Relaxed structures from a DFT study of interstitial Ni in Zn4SeS3 (P-43m)

They can include metastable forms and reference structures, such as a clean host or a free molecule. Learned potentials proposed many of the starting structures, and made any amorphous part.

A periodic cell (NiS18Se6Zn24, charge +2, net moment 2 μB), relaxed in HSE06 with forces of up to 0.13 eV/Å left:
49
Lattice="-5.4591 -5.4591 5.4591 -5.4591 5.4591 5.4591 -5.4591 0 -10.9182" pbc="T T T"
S -8.176 -0.002 -8.169
Zn -6.883 1.409 -6.839
S -8.185 -2.821 -5.459
Se -10.902 0.006 -5.453
Se -5.475 0.01 -5.469
S -8.186 2.872 -5.46
Zn -9.496 1.408 -4.083
Zn -6.839 -1.406 -4.046
Zn -9.656 -3.908 -3.927
S -8.201 0.004 -2.752
S -10.843 2.816 -2.812
S -5.451 -2.712 -2.726
S -2.689 -0.011 -2.704
S -10.988 -2.644 -2.646
S -13.665 0.013 -2.618
S -5.369 2.63 -2.64
Zn -12.181 1.553 -1.538
Zn -6.825 -4.027 -1.403
Zn -9.497 -1.374 -1.382
Zn -4.041 -1.397 -1.391
Zn -6.872 1.352 -1.364
Zn -9.503 4.103 -1.403
S -8.203 -2.741 -0.016
Se -16.294 0.012 -0.008
Ni -13.646 -0.028 -0.003
Se -11.002 0.016 0.004
Se -5.456 -0.031 0.002
S -8.221 2.723 -0.036
Zn -9.472 -4.11 1.396
Zn -6.878 -1.397 1.386
Zn -1.419 -1.376 1.381
Zn -9.529 1.437 1.422
Zn -4.041 1.355 1.364
Zn -6.899 4.068 1.355
Zn -12.136 -1.536 1.563
S -13.63 0.018 2.614
S -5.549 2.632 2.635
S -5.466 -2.708 2.723
S -8.223 -0.011 2.706
Zn -4.24 3.919 3.897
Zn -6.844 -4.019 4.038
Zn -4.076 -1.41 4.047
Zn -9.479 -1.391 4.1
Zn -6.901 1.353 4.063
S -8.156 -2.732 5.491
Se -10.915 0.004 5.46
S -8.174 2.722 5.471
Zn -6.871 -1.359 6.863
Zn -9.55 1.435 6.861

A periodic cell (NiS18Se6Zn24, charge +1, net moment 1 μB), relaxed in HSE06 with forces of up to 0.16 eV/Å left:
49
Lattice="-5.4591 -5.4591 5.4591 -5.4591 5.4591 5.4591 -5.4591 0 -10.9182" pbc="T T T"
Zn -6.875 1.397 -6.869
S -8.202 -2.727 -5.47
Se -10.913 -0.011 -5.454
Se -5.452 0.018 -5.474
S -8.194 2.724 -5.47
Zn -9.627 -4.062 -4.069
Zn -6.866 -1.294 -4.056
Zn -9.524 1.409 -4.077
S -10.942 -2.719 -2.725
S -5.427 -2.712 -2.703
S -8.198 0.028 -2.72
S -2.713 0.004 -2.741
S -10.92 2.726 -2.742
S -5.453 2.725 -2.729
Zn -9.472 -1.446 -1.454
Zn -12.326 1.384 -1.465
Zn -6.838 1.403 -1.393
Zn -9.564 4.004 -1.358
Zn -6.868 -4.051 -1.288
Zn -3.988 -1.345 -1.345
S -8.204 -2.714 0.026
Se -10.89 -0.019 -0.022
Se -5.457 -0.003 0.003
S -8.168 2.734 -0.004
Zn -9.52 -4.067 1.414
Zn -12.32 -1.461 1.391
Zn -6.845 -1.394 1.41
Ni -12.307 1.439 1.45
Zn -9.436 1.402 1.406
Zn -4.057 1.405 1.388
Zn -6.842 4.057 1.411
S -5.455 -2.743 2.719
S -13.67 -0.015 2.738
S -8.173 -0.007 2.74
S -2.722 -0.002 2.713
S -5.455 2.719 2.725
Zn -4.106 -1.352 3.997
Zn -4.063 4.048 4.047
Zn -6.854 -4.055 4.054
Zn -9.51 -1.407 4.053
Zn -6.84 1.395 4.062
S -8.188 -2.737 5.447
Se -5.473 5.436 5.439
Se -10.904 -0.016 5.461
S -8.181 2.712 5.459
Zn -6.874 -1.401 6.837
Zn -9.515 1.393 6.853
Zn -6.866 4.051 6.852
S -8.196 -0.016 8.178

A periodic cell (NiS18Se6Zn24), relaxed in HSE06:
49
Lattice="-5.4591 -5.4591 5.4591 -5.4591 5.4591 5.4591 -5.4591 0 -10.9182" pbc="T T T"
Zn -6.892 1.374 -6.882
S -8.222 -2.768 -5.512
Se -5.469 -0.014 -5.498
S -8.215 2.707 -5.489
Zn -6.881 -1.44 -4.16
Zn -9.53 -4.064 -4.066
Zn -9.549 1.379 -4.098
Zn -4.09 1.355 -4.065
S -10.97 -2.756 -2.763
S -10.936 2.703 -2.756
S -8.194 0.015 -2.738
S -2.735 -0.008 -2.74
S -5.465 2.71 -2.748
Ni -7.202 -1.836 -1.783
Zn -9.608 -1.429 -1.432
Zn -4.055 -1.406 -1.407
Zn -12.346 1.371 -1.446
Zn -6.864 1.403 -1.407
Zn -9.54 4.014 -1.415
S -8.21 -2.732 0.023
Se -10.965 -0.017 -0.022
Se -5.462 0.001 -0.005
S -8.195 2.718 -0.005
Zn -12.334 -1.446 1.372
Zn -6.873 -1.402 1.395
Zn -9.518 1.35 1.35
Zn -4.067 1.401 1.392
Zn -6.873 4.051 1.392
S -5.477 -2.745 2.703
S -13.688 -0.066 2.685
S -8.197 -0.002 2.721
S -2.751 -0.022 2.707
S -10.87 2.716 2.707
S -5.48 2.714 2.717
Zn -6.865 -4.074 4.043
Zn -9.533 -1.409 4.03
Zn -4.083 -1.421 4.024
Zn -12.351 1.278 4.015
Zn -4.086 4.049 4.042
Zn -6.874 1.391 4.053
S -8.21 -2.747 5.423
Se -10.931 -0.025 5.44
Se -5.478 -0.031 5.435
Se -5.474 5.443 5.446
S -8.2 2.716 5.452
Zn -6.898 -1.417 6.825
Zn -9.544 1.391 6.83
Zn -6.87 4.046 6.843
S -8.219 -0.024 8.157

A periodic cell (NiS18Se6Zn24, charge -1, net moment 1 μB), relaxed in HSE06:
49
Lattice="-5.4591 -5.4591 5.4591 -5.4591 5.4591 5.4591 -5.4591 0 -10.9182" pbc="T T T"
Zn -6.936 1.335 -6.912
S -8.211 -2.752 -5.646
Se -5.451 -0.006 -5.52
S -8.242 2.671 -5.526
Se -10.796 -5.352 -5.349
Zn -6.884 -1.443 -4.251
Zn -9.547 1.369 -4.096
Zn -8.907 -3.457 -3.458
S -11.1 -2.753 -2.775
S -10.97 2.668 -2.78
S -5.447 2.695 -2.769
S -2.706 -0.011 -2.729
S -8.182 0.057 -2.731
Ni -7.487 -2.03 -2.031
Zn -12.371 1.328 -1.494
Zn -9.713 -1.445 -1.441
Zn -4.029 -1.4 -1.397
Zn -6.868 1.427 -1.412
Zn -9.571 3.943 -1.423
Se -10.979 -0.007 -0.005
Se -5.475 -0.006 -0.014
S -8.207 2.7 0.021
S -8.202 -2.72 0.056
Zn -12.348 -1.513 1.333
Zn -9.514 -4.111 1.39
Zn -6.877 -1.4 1.41
Zn -9.543 1.362 1.39
Zn -4.08 1.397 1.376
Zn -6.872 4.04 1.396
S -5.505 -2.768 2.695
S -13.689 -0.221 2.686
S -8.203 -0.002 2.734
S -2.771 -0.047 2.66
S -10.851 2.744 2.735
S -5.477 2.716 2.723
Zn -9.54 -1.422 4.021
Zn -4.111 -1.424 3.976
Zn -12.393 1.204 3.986
Zn -6.792 -4.154 4.111
Zn -6.869 1.393 4.058
Zn -4.161 4.102 4.103
S -8.23 -2.775 5.387
Se -10.931 -0.029 5.439
Se -5.486 -0.045 5.428
S -8.177 2.725 5.46
Zn -6.951 -1.428 6.786
Zn -9.545 1.406 6.826
Zn -6.793 4.107 6.77
S -8.264 -0.05 8.128

A periodic cell (NiS18Se6Zn24, charge +4), relaxed in HSE06 with forces of up to 0.11 eV/Å left:
49
Lattice="-5.4591 -5.4591 5.4591 -5.4591 5.4591 5.4591 -5.4591 0 -10.9182" pbc="T T T"
S -8.168 0.003 -8.154
Zn -6.872 1.431 -6.839
S -8.186 -2.966 -5.457
Se -10.876 0.011 -5.463
Se -5.498 0.009 -5.46
S -8.187 3.016 -5.461
Zn -9.504 1.42 -4.068
Zn -6.825 -1.423 -4.01
Zn -9.691 -3.896 -3.866
S -8.211 -0.002 -2.757
S -10.835 2.837 -2.83
S -5.436 -2.7 -2.698
S -2.663 -0.031 -2.698
S -11.003 -2.62 -2.633
S -13.698 0.016 -2.588
S -5.345 2.594 -2.607
Zn -12.161 1.563 -1.607
Zn -6.801 -3.97 -1.364
Zn -9.501 -1.373 -1.387
Zn -4.022 -1.383 -1.375
Zn -6.878 1.333 -1.357
Zn -9.532 4.101 -1.395
S -8.247 2.712 -0.055
S -8.235 -2.742 -0.012
Se -16.227 0.02 -0.011
Ni -13.644 -0.014 0.006
Se -11.075 0.029 0.01
Se -5.458 -0.046 0.005
Zn -6.919 4.041 1.343
Zn -9.463 -4.132 1.416
Zn -6.893 -1.39 1.376
Zn -1.423 -1.368 1.394
Zn -4.038 1.341 1.354
Zn -9.515 1.479 1.462
Zn -12.074 -1.553 1.625
S -13.596 0.009 2.577
S -5.564 2.604 2.602
S -5.476 -2.706 2.697
S -8.249 -0.027 2.693
Zn -4.294 3.905 3.845
Zn -6.851 -3.988 4.006
Zn -4.102 -1.417 4.005
Zn -6.904 1.339 4.041
Zn -9.451 -1.424 4.111
Se -10.915 -0.031 5.448
S -8.122 -2.746 5.511
S -8.138 2.722 5.468
Zn -9.579 1.486 6.806
Zn -6.851 -1.35 6.853

A periodic cell (NiS18Se6Zn24, charge +4), relaxed in HSE06:
49
Lattice="-5.4591 -5.4591 5.4591 -5.4591 5.4591 5.4591 -5.4591 0 -10.9182" pbc="T T T"
S -8.171 -0.004 -8.163
Zn -6.894 1.451 -6.836
S -8.185 -2.819 -5.46
Se -5.487 0 -5.482
S -8.186 2.868 -5.456
Se -10.887 -0.01 -5.441
Zn -6.847 -1.425 -4.054
Zn -9.482 1.452 -4.079
Zn -9.661 -3.898 -3.922
S -8.206 -0.017 -2.758
S -10.847 2.819 -2.81
S -5.446 -2.709 -2.724
S -10.995 -2.64 -2.652
S -2.69 -0.013 -2.721
S -13.667 0.021 -2.623
S -5.371 2.611 -2.633
Zn -12.177 1.555 -1.538
Zn -6.833 -4.034 -1.419
Zn -9.53 -1.36 -1.38
Zn -4.017 -1.44 -1.403
Zn -6.916 1.365 -1.374
Zn -9.494 4.114 -1.418
S -8.211 -2.741 -0.038
Se -16.3 0.025 -0.014
Ni -13.646 -0.005 0.007
Se -10.997 0.016 0.016
Se -5.443 -0.045 -0.01
S -8.224 2.729 -0.033
Zn -9.473 -4.101 1.39
Zn -6.923 -1.436 1.399
Zn -1.403 -1.359 1.378
Zn -9.535 1.436 1.423
Zn -4.027 1.365 1.376
Zn -6.887 4.034 1.365
Zn -12.139 -1.533 1.57
S -13.626 0.019 2.619
S -5.532 2.629 2.644
S -5.461 -2.691 2.701
S -8.216 -0.015 2.715
Zn -4.235 3.935 3.903
Zn -6.841 -4.016 4.032
Zn -9.488 -1.421 4.105
Zn -4.057 -1.42 4.054
Zn -6.893 1.365 4.073
S -8.148 -2.735 5.489
Se -10.915 0.007 5.454
S -8.161 2.718 5.479
Zn -6.887 -1.348 6.879
Zn -9.538 1.424 6.868

A periodic cell (NiS18Se6Zn24, charge -2), relaxed in HSE06 with forces of up to 0.14 eV/Å left:
49
Lattice="-5.4591 -5.4591 5.4591 -5.4591 5.4591 5.4591 -5.4591 0 -10.9182" pbc="T T T"
Zn -6.939 1.306 -6.899
S -8.22 -2.794 -5.723
Se -5.457 -0.036 -5.504
S -8.257 2.652 -5.544
Se -10.788 -5.343 -5.334
Zn -6.923 -1.512 -4.249
Zn -12.238 4.104 -4.126
Zn -9.496 1.36 -4.044
Zn -8.876 -3.425 -3.431
S -11.183 -2.792 -2.809
S -10.977 2.644 -2.779
S -2.69 0.019 -2.726
S -8.121 0.117 -2.678
Ni -7.536 -2.036 -2.084
Zn -9.713 -1.518 -1.496
Zn -12.366 1.283 -1.511
Zn -3.978 -1.378 -1.378
Zn -6.844 1.491 -1.396
Zn -9.575 3.892 -1.398
Se -10.956 -0.039 -0.015
Se -5.47 0.001 -0.013
S -8.182 -2.66 0.122
S -8.193 2.704 0.071
Zn -12.333 -1.559 1.315
Zn -9.485 -4.09 1.365
Zn -6.876 -1.365 1.446
Zn -9.569 1.384 1.423
Zn -4.08 1.399 1.368
Zn -6.862 4.07 1.401
S -13.736 -0.349 2.642
S -10.862 -2.751 2.69
S -5.5 -2.758 2.702
S -2.774 -0.048 2.65
S -5.472 2.72 2.721
S -8.196 0.036 2.762
S -10.784 2.795 2.78
Zn -12.515 1.226 3.867
Zn -9.546 -1.385 4.024
Zn -4.102 -1.425 3.969
Zn -6.783 -4.139 4.115
Zn -6.85 1.406 4.087
Zn -4.161 4.103 4.107
S -8.24 -2.767 5.375
Se -10.994 0.014 5.377
Se -5.457 -0.04 5.452
S -8.163 2.721 5.494
Zn -6.97 -1.425 6.777
Zn -9.588 1.401 6.798
S -8.296 -0.052 8.104

A periodic cell (NiS18Se6Zn24, charge +4, net moment 4 μB), relaxed in HSE06:
49
Lattice="-5.4591 -5.4591 5.4591 -5.4591 5.4591 5.4591 -5.4591 0 -10.9182" pbc="T T T"
Zn -6.839 -1.343 -9.527
S -8.146 0.007 -8.142
Zn -9.488 -1.408 -6.84
Zn -6.88 1.457 -6.815
Se -5.465 0.014 -5.466
S -8.168 -2.828 -5.446
Se -10.878 -0.001 -5.437
S -8.176 2.876 -5.434
Zn -6.832 -1.417 -4.054
Zn -9.475 1.451 -4.066
Zn -12.332 -1.325 -4.029
Zn -9.668 -3.879 -3.901
S -8.198 -0.017 -2.751
S -10.831 2.824 -2.796
S -5.428 -2.684 -2.722
S -2.649 0.007 -2.724
S -10.995 -2.627 -2.634
S -13.662 0.049 -2.621
S -5.356 2.595 -2.601
Zn -12.153 1.548 -1.532
Zn -6.808 -4.016 -1.419
Zn -3.99 -1.418 -1.415
Zn -9.527 -1.347 -1.372
Zn -6.948 1.37 -1.374
Zn -9.477 4.126 -1.407
S -8.199 -2.723 -0.035
Se -10.976 0.023 0.05
Se -5.403 -0.033 0.004
Se -16.29 0.056 -0.014
S -8.208 2.741 -0.017
Ni -13.63 0.023 0.058
Zn -9.446 -4.088 1.404
Zn -6.941 -1.421 1.423
Zn -9.529 1.447 1.439
Zn -4.002 1.377 1.405
Zn -6.857 4.035 1.386
Zn -12.123 -1.558 1.583
S -13.603 0.037 2.626
S -5.43 -2.656 2.694
S -8.215 -0.005 2.734
S -5.501 2.645 2.665
Zn -4.204 3.95 3.92
Zn -6.818 -3.985 4.036
Zn -9.476 -1.417 4.122
Zn -6.87 1.375 4.081
S -8.131 -2.721 5.505
Se -10.902 0.022 5.46
S -8.134 2.743 5.479
Zn -9.515 1.439 6.861

A periodic cell (NiS18Se6Zn24, charge +2, net moment 2 μB), relaxed in DD-RSH-CAM:
49
Lattice="-5.4591 -5.4591 5.4591 -5.4591 5.4591 5.4591 -5.4591 0 -10.9182" pbc="T T T"
S -8.177 0.003 -8.163
Zn -6.884 1.409 -6.829
S -8.189 -2.827 -5.461
Se -10.902 0.01 -5.456
Se -5.473 0.007 -5.463
S -8.189 2.87 -5.461
Zn -6.843 -1.414 -4.05
Zn -9.49 1.409 -4.088
Zn -9.68 -3.889 -3.905
S -8.196 0.001 -2.755
S -10.833 2.835 -2.831
S -5.447 -2.708 -2.728
S -2.687 -0.024 -2.706
S -11.002 -2.625 -2.633
S -13.676 0.031 -2.614
S -5.358 2.615 -2.625
Zn -12.153 1.572 -1.555
Zn -6.82 -4.024 -1.403
Zn -9.494 -1.362 -1.372
Zn -4.036 -1.409 -1.389
Zn -6.873 1.343 -1.358
Zn -9.498 4.119 -1.413
S -8.225 2.73 -0.05
S -8.206 -2.744 -0.017
Se -5.459 -0.051 -0.002
Se -16.307 0.031 -0.016
Ni -13.646 -0.016 -0.002
Se -10.985 0.028 0.014
Zn -6.899 4.059 1.348
Zn -9.465 -4.117 1.398
Zn -6.879 -1.409 1.389
Zn -1.423 -1.36 1.37
Zn -4.044 1.341 1.357
Zn -9.521 1.443 1.421
Zn -12.114 -1.551 1.576
S -13.617 0.029 2.613
S -5.558 2.614 2.624
S -5.468 -2.71 2.728
S -8.232 -0.025 2.701
Zn -4.263 3.909 3.882
Zn -6.856 -4.018 4.036
Zn -4.075 -1.412 4.049
Zn -9.475 -1.4 4.112
Zn -6.911 1.339 4.058
S -8.15 -2.732 5.508
Se -10.918 -0.005 5.457
S -8.167 2.713 5.475
Zn -6.879 -1.338 6.871
Zn -9.556 1.433 6.859

A periodic cell (NiS18Se6Zn24, charge +1, net moment 1 μB), relaxed in DD-RSH-CAM:
49
Lattice="-5.4591 -5.4591 5.4591 -5.4591 5.4591 5.4591 -5.4591 0 -10.9182" pbc="T T T"
Zn -6.879 1.399 -6.86
S -8.204 -2.725 -5.467
Se -10.912 -0.01 -5.454
Se -5.449 0.021 -5.475
S -8.202 2.727 -5.464
Zn -9.643 -4.064 -4.07
Zn -6.863 -1.297 -4.054
Zn -9.529 1.404 -4.071
S -10.946 -2.716 -2.724
S -5.437 -2.716 -2.714
S -8.198 0.024 -2.718
S -2.726 0.001 -2.741
S -10.918 2.738 -2.743
S -5.457 2.728 -2.723
Zn -9.471 -1.449 -1.453
Zn -12.323 1.383 -1.477
Zn -3.994 -1.36 -1.351
Zn -6.841 1.403 -1.388
Zn -9.557 4.014 -1.36
Zn -6.856 -4.057 -1.284
S -8.198 -2.715 0.023
Se -10.878 -0.017 -0.031
Se -5.455 -0.005 -0.002
S -8.165 2.745 -0.003
Zn -9.523 -4.06 1.414
Zn -12.315 -1.456 1.389
Zn -6.842 -1.392 1.408
Zn -1.41 -1.4 1.393
Ni -12.302 1.416 1.415
Zn -9.421 1.39 1.404
Zn -4.056 1.401 1.39
Zn -6.839 4.061 1.417
S -5.46 -2.742 2.72
S -13.666 0.004 2.738
S -8.165 -0.01 2.748
S -2.726 0 2.722
S -5.451 2.717 2.727
Zn -4.103 -1.363 4.003
Zn -4.063 4.051 4.047
Zn -6.863 -4.058 4.05
Zn -9.507 -1.407 4.056
Zn -6.837 1.399 4.066
S -8.187 -2.738 5.449
Se -5.48 5.435 5.433
Se -10.898 -0.022 5.467
S -8.178 2.712 5.462
Zn -6.877 -1.397 6.837
Zn -9.518 1.398 6.854
S -8.202 -0.013 8.175

A periodic cell (NiS18Se6Zn24), relaxed in DD-RSH-CAM with forces of up to 0.11 eV/Å left:
49
Lattice="-5.4591 -5.4591 5.4591 -5.4591 5.4591 5.4591 -5.4591 0 -10.9182" pbc="T T T"
Zn -6.889 1.375 -6.882
S -8.219 -2.765 -5.506
Se -5.465 -0.01 -5.499
S -8.215 2.707 -5.489
Zn -6.875 -1.435 -4.155
Zn -9.531 -4.064 -4.066
Zn -9.547 1.379 -4.095
Zn -4.087 1.358 -4.065
S -10.964 -2.752 -2.76
S -10.937 2.703 -2.756
S -8.199 0.008 -2.745
S -2.737 -0.011 -2.738
S -5.467 2.709 -2.747
Ni -7.198 -1.835 -1.781
Zn -9.604 -1.423 -1.425
Zn -4.06 -1.41 -1.41
Zn -12.347 1.371 -1.445
Zn -6.867 1.397 -1.412
Zn -9.539 4.014 -1.415
S -8.215 -2.741 0.015
Se -10.967 -0.011 -0.017
Se -5.464 -0.002 -0.007
S -8.193 2.716 -0.008
Zn -12.334 -1.445 1.372
Zn -6.877 -1.406 1.389
Zn -9.518 1.354 1.353
Zn -4.07 1.399 1.39
Zn -6.873 4.05 1.392
S -5.478 -2.744 2.702
S -13.686 -0.062 2.687
S -8.195 -0.004 2.719
S -2.752 -0.02 2.707
S -10.878 2.709 2.702
S -5.48 2.714 2.717
Zn -6.866 -4.075 4.043
Zn -9.533 -1.409 4.029
Zn -4.083 -1.421 4.026
Zn -12.348 1.283 4.018
Zn -4.086 4.05 4.042
Zn -6.875 1.39 4.052
S -8.211 -2.747 5.424
Se -10.929 -0.027 5.442
Se -5.477 -0.03 5.436
Se -5.474 5.444 5.447
S -8.2 2.717 5.451
Zn -6.896 -1.417 6.826
Zn -9.545 1.392 6.829
Zn -6.87 4.047 6.844
S -8.22 -0.023 8.156

A periodic cell (NiS18Se6Zn24, charge -1, net moment 1 μB), relaxed in DD-RSH-CAM:
49
Lattice="-5.4591 -5.4591 5.4591 -5.4591 5.4591 5.4591 -5.4591 0 -10.9182" pbc="T T T"
Zn -6.938 1.321 -6.918
S -8.22 -2.776 -5.659
S -8.25 2.679 -5.559
Se -5.466 -0.024 -5.513
Se -10.764 -5.332 -5.324
Zn -6.916 -1.484 -4.252
Zn -9.574 1.426 -4.12
Zn -4.079 1.303 -4.026
Zn -8.847 -3.419 -3.403
S -11.115 -2.781 -2.802
S -8.205 0.128 -2.751
S -10.992 2.677 -2.774
S -5.441 2.702 -2.767
S -2.683 -0.003 -2.708
Ni -7.366 -1.916 -1.911
Zn -9.719 -1.488 -1.485
Zn -12.378 1.308 -1.502
Zn -3.971 -1.413 -1.392
Zn -6.882 1.48 -1.424
Zn -9.58 3.924 -1.411
Se -5.527 -0.055 -0.063
Se -10.974 -0.028 -0.024
S -8.196 2.711 0.037
S -8.239 -2.733 0.136
Zn -12.347 -1.533 1.316
Zn -9.508 1.324 1.36
Zn -4.111 1.38 1.351
Zn -6.862 4.06 1.397
Zn -6.887 -1.417 1.456
S -2.79 -0.039 2.646
S -5.492 -2.772 2.707
S -13.714 -0.273 2.662
S -8.19 0.004 2.75
S -10.762 2.733 2.719
S -5.476 2.713 2.709
Zn -12.457 1.208 3.927
Zn -9.549 -1.406 4.021
Zn -4.101 -1.424 3.98
Zn -6.773 -4.144 4.134
Zn -6.859 1.403 4.066
Zn -4.166 4.117 4.092
S -8.253 -2.784 5.379
Se -5.483 -0.053 5.435
Se -10.96 0 5.407
S -8.153 2.726 5.484
Zn -6.964 -1.44 6.781
Zn -9.554 1.408 6.81
Zn -6.783 4.133 6.782
S -8.276 -0.051 8.109

A periodic cell (NiS18Se6Zn24, charge -2), relaxed in DD-RSH-CAM:
49
Lattice="-5.4591 -5.4591 5.4591 -5.4591 5.4591 5.4591 -5.4591 0 -10.9182" pbc="T T T"
Zn -6.935 1.292 -6.903
S -8.221 -2.796 -5.72
S -8.247 2.647 -5.552
Se -5.458 -0.037 -5.49
Se -10.785 -5.337 -5.332
Zn -6.932 -1.521 -4.231
Zn -12.227 4.112 -4.115
Zn -9.494 1.37 -4.046
Zn -8.88 -3.429 -3.434
S -11.181 -2.79 -2.807
S -10.982 2.636 -2.773
S -2.673 0.01 -2.709
S -8.131 0.108 -2.686
Ni -7.513 -2.014 -2.061
Zn -9.695 -1.523 -1.505
Zn -12.374 1.271 -1.514
Zn -3.988 -1.382 -1.379
Zn -6.849 1.488 -1.397
Zn -9.58 3.891 -1.395
Se -10.954 -0.037 -0.026
Se -5.473 0.001 -0.01
S -8.194 -2.678 0.114
S -8.198 2.7 0.07
Zn -12.33 -1.557 1.311
Zn -9.479 -4.106 1.381
Zn -6.884 -1.371 1.436
Zn -9.563 1.371 1.421
Zn -4.083 1.413 1.374
Zn -6.861 4.071 1.393
S -13.733 -0.349 2.646
S -2.787 -0.049 2.645
S -10.867 -2.76 2.686
S -5.507 -2.757 2.695
S -5.472 2.738 2.729
S -8.186 0.032 2.768
S -10.789 2.783 2.769
Zn -12.519 1.245 3.866
Zn -9.555 -1.382 4.015
Zn -4.107 -1.428 3.969
Zn -6.778 -4.128 4.126
Zn -6.846 1.411 4.087
Zn -4.149 4.109 4.115
S -8.252 -2.758 5.37
Se -10.995 0.02 5.376
Se -5.458 -0.043 5.449
S -8.15 2.739 5.491
Zn -6.97 -1.425 6.773
Zn -9.584 1.414 6.789
S -8.307 -0.054 8.089

A periodic cell (NiS18Se6Zn24, charge +4), relaxed in DD-RSH-CAM with forces of up to 0.12 eV/Å left:
49
Lattice="-5.4591 -5.4591 5.4591 -5.4591 5.4591 5.4591 -5.4591 0 -10.9182" pbc="T T T"
S -8.175 -0.007 -8.159
Zn -9.513 -1.439 -6.856
Zn -6.908 1.471 -6.825
S -8.178 -2.871 -5.455
Se -10.89 -0.012 -5.466
Se -5.493 0.009 -5.482
S -8.201 2.891 -5.454
Zn -6.86 -1.445 -4.059
Zn -9.484 1.436 -4.092
Zn -9.682 -3.896 -3.9
S -8.204 -0.031 -2.76
S -10.832 2.832 -2.823
S -2.683 -0.015 -2.719
S -11.007 -2.618 -2.64
S -13.685 0.035 -2.632
S -5.357 2.586 -2.606
Zn -12.163 1.559 -1.566
Zn -6.845 -4.025 -1.428
Zn -9.527 -1.354 -1.367
Zn -4.014 -1.415 -1.408
Zn -6.922 1.353 -1.377
Zn -9.492 4.118 -1.416
S -8.209 -2.743 -0.03
Se -5.438 -0.063 -0.007
Se -16.293 0.032 -0.025
Ni -13.645 -0.025 0.008
Se -10.997 0.023 0.035
S -8.225 2.731 -0.047
Zn -6.899 4.062 1.348
Zn -9.462 -4.1 1.411
Zn -6.892 -1.422 1.409
Zn -1.391 -1.343 1.366
Zn -9.513 1.443 1.419
Zn -4.04 1.379 1.375
Zn -12.123 -1.547 1.604
S -13.62 0.017 2.631
S -5.569 2.619 2.614
S -5.46 -2.718 2.707
S -8.23 -0.042 2.703
S -10.893 2.736 2.738
Zn -4.262 3.924 3.872
Zn -6.835 -4.008 4.053
Zn -9.487 -1.41 4.112
Zn -6.896 1.358 4.063
S -8.141 -2.728 5.51
Se -10.914 -0.001 5.455
S -8.148 2.727 5.477
Zn -9.532 1.443 6.848
Zn -6.886 -1.323 6.878

A periodic cell (NiS18Se6Zn24, charge +4), relaxed in DD-RSH-CAM:
49
Lattice="-5.4591 -5.4591 5.4591 -5.4591 5.4591 5.4591 -5.4591 0 -10.9182" pbc="T T T"
S -8.16 -0.008 -8.151
Zn -9.505 -1.421 -6.847
Zn -6.914 1.461 -6.824
S -8.189 -2.842 -5.467
Se -5.494 -0.006 -5.485
Se -10.878 -0.007 -5.437
S -8.185 2.887 -5.443
Zn -6.861 -1.438 -4.072
Zn -9.474 1.449 -4.087
Zn -9.693 -3.887 -3.913
S -8.211 -0.024 -2.766
S -10.831 2.843 -2.829
S -5.452 -2.697 -2.728
S -2.67 -0.006 -2.729
S -11.015 -2.626 -2.637
S -13.676 0.032 -2.61
S -5.361 2.554 -2.579
Zn -12.136 1.562 -1.549
Zn -6.827 -4.041 -1.428
Zn -3.981 -1.469 -1.432
Zn -9.533 -1.353 -1.384
Zn -6.996 1.358 -1.376
Zn -9.481 4.132 -1.423
S -8.225 -2.747 -0.045
Se -5.387 -0.056 -0.002
Ni -13.642 0.004 0.009
Se -10.99 0.005 0.032
Se -16.31 0.051 -0.036
S -8.229 2.739 -0.019
Zn -9.473 -4.12 1.378
Zn -7.013 -1.444 1.409
Zn -1.405 -1.345 1.365
Zn -9.557 1.434 1.423
Zn -3.981 1.377 1.392
Zn -6.873 4.022 1.374
Zn -12.115 -1.57 1.602
S -13.618 0.027 2.606
S -5.531 2.605 2.634
S -5.451 -2.64 2.657
S -8.245 -0.006 2.722
Zn -4.256 3.925 3.899
Zn -6.835 -3.995 4.01
Zn -9.492 -1.427 4.122
Zn -6.883 1.338 4.075
S -8.134 -2.726 5.487
Se -10.919 0.013 5.458
S -8.147 2.71 5.472
Zn -6.891 -1.322 6.879
Zn -9.528 1.417 6.87

A periodic cell (NiS18Se6Zn24, charge +4, net moment 4 μB), relaxed in DD-RSH-CAM:
49
Lattice="-5.4591 -5.4591 5.4591 -5.4591 5.4591 5.4591 -5.4591 0 -10.9182" pbc="T T T"
S -8.139 -0.002 -8.136
Zn -9.488 -1.407 -6.837
Zn -6.896 1.461 -6.803
Se -10.837 -5.401 -5.475
Se -5.475 0 -5.461
S -8.176 -2.829 -5.45
Se -10.861 0.008 -5.432
S -8.168 2.898 -5.427
Zn -6.85 -1.426 -4.061
Zn -9.465 1.453 -4.08
Zn -12.332 -1.306 -4.032
Zn -9.686 -3.87 -3.893
S -8.202 -0.018 -2.755
S -10.816 2.845 -2.813
S -5.426 -2.679 -2.713
S -2.631 0.014 -2.727
S -11.005 -2.615 -2.621
S -13.657 0.047 -2.606
S -5.346 2.558 -2.562
Zn -12.126 1.572 -1.541
Zn -6.832 -4.016 -1.425
Zn -3.958 -1.434 -1.429
Zn -9.522 -1.343 -1.368
Zn -6.989 1.361 -1.377
Zn -9.476 4.141 -1.411
S -8.212 -2.734 -0.03
Ni -13.626 0.027 0.041
Se -10.975 0.014 0.045
Se -5.371 -0.044 0.015
S -8.208 2.745 -0.01
Zn -9.461 -4.115 1.388
Zn -7.004 -1.423 1.424
Zn -1.386 -1.337 1.379
Zn -9.545 1.441 1.432
Zn -3.955 1.381 1.408
Zn -6.861 4.03 1.388
Zn -12.094 -1.567 1.615
S -13.604 0.036 2.625
S -5.504 2.622 2.642
S -5.436 -2.621 2.663
S -8.237 0.009 2.74
Zn -4.23 3.942 3.914
Zn -6.804 -3.973 4.029
Zn -9.472 -1.424 4.135
Zn -6.862 1.347 4.083
S -8.117 -2.718 5.502
Se -10.895 0.045 5.454
S -8.132 2.724 5.471
Zn -9.504 1.442 6.889
